Computed values

| Compound | Case | Theory | Remark | log10(r<sub>net</sub> / s⁻¹) per site at 150 °C, competing reactions neglected | log10(r<sub>net</sub> / s⁻¹) per site at 250 °C, competing reactions neglected | log10(r<sub>net</sub> / s⁻¹) per site at 350 °C, competing reactions neglected | log10(r<sub>net</sub> / s⁻¹) per site at 450 °C, competing reactions neglected |
|---|---|---|---|---|---|---|---|
| Cl-terminated α-cristobalite SiO<sub>2</sub>(101) (4.9 Cl/nm²) | reaction MoOCl4 → MoOCl3* + Cl* (opening one of the surface's Si-O bonds), 1.63 nm² cell, gas at 10 Pa | transition-state theory on r²SCAN+rVV10 | this method missed its lab check on sticking probabilities; a lower path may exist; the product can fall back, so it assumes a further step that takes 1 s; with estimated vibrations | -37.8 | -30.8 | -26.4 | -24.4 |